## Sc2Au (Pnma), (101) surface
r2SCAN results
specific surface energy: 1.52 J/m^2